Simulation summary

| crystal | system | theory | remark | result |
|---|---|---|---|---|
| an O vacancy near the interface of amorphous Al2O3 on amorphous InGaZn4O7 | 5.1 Å into the amorphous Al2O3 from interface 2, at a site bonded to 3 Al | r2SCAN | one site in one model; one charge is only metastable; the same calculation in HSE06 missed its lab check | thermodynamic transition level ε(+1/0) relative to the valence band maximum of amorphous InGaZn₄O₇ 2.65 eV |
| V_O defect in the interface region of a-HfO₂ on a-InGaZn₄O₇ | a-InGaZn₄O₇ side, 5.5 Å from interface 1, local coordination 1 In + 3 Zn | TASK | one site in one model; the glass itself may hold the carrier; a nearby site is lower; a lower state of another sort isn't counted; not converged with the cell's size; a lower structure may be missing; the same calculation in HSE06 missed its lab check | thermodynamic transition level ε(+2/0) relative to the valence band maximum of amorphous InGaZn₄O₇ 1.56 eV |